Calculated properties

ferroelectric o-phase (Pca21) Hf0.5Zr0.5O2 (001) layer between two grounded Ti-terminated TiN (111) contacts, 8 cation planes thick, ordered alloy, rock-salt TiN strained to fit the film, abrupt single-domain model, polarization counted from cubic fluorite, with 1 O added for each outermost cation at its top interface, at the top electrode
functional: r2SCAN+rVV10
remark: this method missed its lab check; a band edge is near the Fermi level in r2SCAN+rVV10, so carriers may spill into the film; electrons in the film probably pin an interface's barrier; includes any change in the interface's bonding
change in electron barrier height on polarisation reversal (pointing away from the electrode minus towards it): 1.22 eV

ferroelectric Pca2_1 Hf0.5Zr0.5O2(001) film sandwiched between Mo(110) electrodes under short-circuit conditions, 8 cation planes thick, ordered alloy, bcc Mo strained to fit the film, abrupt single-domain model, polarization counted from cubic fluorite, with 1/2 N added for each outermost cation at its top interface, at the top electrode
functional: r2SCAN+rVV10
remark: this method missed its lab check; includes any change in the interface's bonding
change in electron barrier height on polarisation reversal (pointing away from the electrode minus towards it): -0.27 eV
λ_eff of the electrode/film interface: -0.021 angstrom

parallel-plate capacitor of wurtzite-type Al0.67Sc0.33N(0001) with both Mo(110) plates grounded, 8 cation planes thick, ordered alloy with zigzag chains of the rarer cation, bcc Mo strained to fit the film, abrupt single-domain model, with 1/3 N added for each outermost cation at its top interface, at the bottom electrode
functional: LDA on r2SCAN+rVV10 geometries
remark: the same calculation in r2SCAN+rVV10 missed its lab check; an electrode reconstructed; includes any change in the interface's bonding
change in electron barrier height on polarisation reversal (pointing away from the electrode minus towards it): -0.33 eV

shorted parallel-plate capacitor made of (0001)-oriented WZ Al0.67Sc0.33N and (111)-oriented, titanium-terminated TiN electrodes, 8 cation planes thick, ordered alloy with zigzag chains of the rarer cation, rock-salt TiN strained to fit the film, single domain, with Si in place of all the outermost cations at its top interface, at the top electrode
functional: RPBE on r2SCAN+rVV10 geometries
remark: the same calculation in r2SCAN+rVV10 missed its lab check; the electrode is strained by up to 5.6%; an interface reacted; carriers spilled into the film in r2SCAN+rVV10, so barriers and fields reflect a pinned band edge, not the interface; includes any change in the interface's bonding
change in electron barrier height on polarisation reversal (pointing away from the electrode minus towards it): -2.11 eV

ferroelectric Pca2_1 Hf0.5Zr0.5O2(001) film sandwiched between W(110) electrodes under short-circuit conditions, 8 cation planes thick, ordered alloy, bcc W strained to fit the film, abrupt single-domain model, polarization counted from cubic fluorite, with 1/2 O added for each outermost cation at its top interface, at the top electrode
functional: r2SCAN+rVV10
remark: this method missed its lab check; includes any change in the interface's bonding
change in electron barrier height on polarisation reversal (pointing away from the electrode minus towards it): 0.18 eV
λ_eff of the electrode/film interface: 0.014 angstrom

a shorted capacitor of wurtzite AlN (0001) between Pt(111) electrodes, 8 cation planes thick, fcc Pt strained to fit the film, abrupt single-domain model, with 2/3 N added for each outermost cation at its top interface, at the top electrode
functional: PBEsol with a finer k-mesh on r2SCAN+rVV10 geometries
remark: the same calculation in r2SCAN+rVV10 missed its lab check; an electrode reconstructed; includes any change in the interface's bonding
change in electron barrier height on polarisation reversal (pointing away from the electrode minus towards it): 0.52 eV

a shorted capacitor of polar (Pca21) Hf0.5Zr0.5O2 (111) between Ir(111) electrodes, 6 cation planes thick, ordered alloy, fcc Ir strained to fit the film, abrupt single-domain model, polarization counted from cubic fluorite, with 1/2 O added for each outermost cation at its top interface, at the top electrode
functional: RPBE on r2SCAN+rVV10 geometries
remark: the same calculation in r2SCAN+rVV10 missed its lab check; includes any change in the interface's bonding
change in electron barrier height on polarisation reversal (pointing away from the electrode minus towards it): 0.24 eV

ferroelectric Pca2_1 ZrO2(111) film sandwiched between Ru(0001) electrodes under short-circuit conditions, 6 cation planes thick, hcp Ru strained to fit the film, abrupt single-domain model, polarization counted from cubic fluorite, with 1/2 O removed for each outermost cation at its top interface, at the top electrode
functional: RPBE on r2SCAN+rVV10 geometries
remark: the same calculation in r2SCAN+rVV10 missed its lab check; includes any change in the interface's bonding
change in electron barrier height on polarisation reversal (pointing away from the electrode minus towards it): -0.01 eV